BTaC₂ [P3m1, trigonal]; TPSS; density of states within about 0.2 eV of the Fermi energy: 0.426 states/eV per atom
Mg7Ti [P-6m2], +1.5% biaxial strain in the (0001) plane; SCAN; density of states within about 0.2 eV of the Fermi energy: 0.437 states/eV per atom; spin polarisation near the Fermi level: 16.95 %; largest atomic spin magnetic moment: 1.419 μ_B
FePtPd₂ [Fm-3m, cubic], at a pressure of 8 GPa; WC; density of states within about 0.2 eV of the Fermi energy: 0.815 states/eV per atom; average vF: 3.088 10⁵ m/s; spin polarisation near the Fermi level: -16.63 %; largest atomic spin magnetic moment: 3.085 μ_B
TiCo2Be [Fm-3m], +1.5% biaxial strain in the (110) plane; DFT (PBEsol) (remark: doubtful); density of states within about 0.2 eV of the Fermi energy: 0.181 states/eV per atom
InBAs₂ [P3m1, trigonal]; DFT (PBE); density of states within about 0.2 eV of the Fermi energy: 0.175 states/eV per atom; average vF: 4.131 10⁵ m/s
VMo2GeSi5 [Cm]; revTPSS; density of states within about 0.2 eV of the Fermi energy: 0.340 states/eV per atom
Cr₂WMoN₄ [Cm, monoclinic], +2.4% (100) biaxial strain, out-of-plane dimension fixed; DFT (PBE); density of states within about 0.2 eV of the Fermi energy: 0.643 states/eV per atom; strain energy: 21.89 meV atom⁻¹; direction-averaged in-plane stress σip (positive for tension): 15.10 GPa
ZrTi3N4 [Pm-3m]; DFT (PBEsol); density of states within about 0.2 eV of the Fermi energy: 0.414 states/eV per atom